DFT results

| formula | symmetry | case | measured | functional | remark | result |
|---|---|---|---|---|---|---|
| AsTeCl | - | sheet | - | GGA-PBE | - | E$_{vac}$ − E$_{VBM}$ 5.90 eV |
| GaAl3N4 | C2/m | +1% biaxial strain in the (001) plane | - | GGA-PBEsol | - | unit cell dimension a 10.40 Å; lattice parameter b 3.336 Å; unit-cell edge length c 10.29 Å; volumetric mass density 4.185 g cm⁻³; average nearest-neighbor distance ⟨d$_{NN}$⟩ 1.907 Å; shortest center-to-vertex distance in the Ga coordination polyhedron 1.926 Å |
| orthorhombic TaAgCs$_2$S$_4$ | No. 70 | under uniaxial strain of +3% in the [100] direction, other dimensions fixed | - | GGA-PBEsol | doubtful | effective mass of electrons 2.66 mₑ |
| orthorhombic In₂GaAlAs₄ | Pmm2 | lattice parameters set to In₂GaAlSb₄ values | - | MACE-MPA-0 (machine-learned potential) | - | softest optical mode frequency at q = 0 (negative if unstable) 56.93 cm-1 |
| wurtzite LaN | - | - | - | GGA-PBEsol | without LO-TO splitting | top zone-centre optical mode 379 cm-1 |
| α-GeTe | R3m | -0.8% biaxial strain in the (11-20) plane | unstrained GeTe (rhombohedral, R3m): highest zone-centre phonon 123 cm⁻¹ (A1 mode, Raman) | r²SCAN | without LO-TO splitting | top zone-centre optical mode 156 cm-1 |
| monoclinic Sn$_3$CoCsO$_8$ | No. 8 | - | - | r²SCAN | - | largest local magnetic moment (spin contribution) 3.070 μ_B |
| NbVMo2S8 | P-6m2 | - | - | rVV10 | - | volumetric mass density 4.374 g cm⁻³; average nearest-neighbor distance ⟨d$_{NN}$⟩ 2.440 Å; unit cell dimension a 3.256 Å; unit-cell edge length c 24.48 Å; avg. NN distance at the V site (6 neighbors) 2.394 Å |
| Ru$_3$Se$_4$ | - | 2D form | - | PW91 | - | WF 4.27 eV |
| tetragonal Ti$_2$NaLaO$_6$ | No. 123 | - | - | MACE-MPA-0 (machine-learned potential) | - | softest optical mode frequency at q = 0 (negative if unstable) -40.25 cm-1 |
| rhombohedral Cd$_3$Mg$_2$O$_5$ | No. 160 | - | - | GGA-PBEsol | - | computed band gap 0.30 eV |
| hexagonal Ni$_6$Fe$_3$BaP$_5$ | No. 194 | - | - | GGA-PBE | - | largest local magnetic moment (spin contribution) 0.090 μ_B |
| tetragonal SnHf$_3$O$_8$ | No. 121 | - | - | GGA-PBEsol | - | hole conductivity effective mass (directional harmonic mean) 1.496 mₑ |
| monoclinic GeSiO$_4$ | No. 14 | -0.5% [100] uniaxial strain | - | GGA-PBE | - | longest center-to-vertex distance in the O coordination polyhedron 1.911 Å; average transverse strain 0.128 % |
| cotunnite HfO2 | Pnma | +2% biaxial strain in the (010) plane | unstrained HfO2 (phase not stated): band gap 5.8 eV | HSE06@PBE | - | computed band gap 4.84 eV |
| B2 FeCo | - | - | - | GGA-PBEsol | doubtful | density of states within about 0.2 eV of the Fermi energy 0.682 states/eV per atom |